Simulation summary

Calculations on CsYS2 (space group R-3m, no. 166) with r2SCAN yield a r2SCAN-calculated ε_inf of 4.61.
With r2SCAN, we obtain for Cs2LiScI6 (space group P-3m1) a r2SCAN-calculated ε_inf of 3.84.
With r2SCAN, we obtain for 2H-WSe2 (space group P63/mmc) a r2SCAN-calculated ε_inf of 11.62.
Calculations on LiScSiO4 (space group Cmcm) with r2SCAN yield a r2SCAN-calculated ε_inf of 3.31.
With r2SCAN, we obtain for Tl2AlF5 (space group P4/mmm, no. 123) a r2SCAN-calculated ε_inf of 2.64.
Calculations on RbKBr2 (space group R-3m, no. 166) with r2SCAN yield a r2SCAN-calculated ε_inf of 2.47.
With r2SCAN, we obtain for CaCu2S2 (space group I4_1/amd, no. 141) a r2SCAN-calculated ε_inf of 6.34.
With r2SCAN, we obtain for K3NaO2 (space group P-4m2, no. 115) a r2SCAN-calculated ε_inf of 2.96.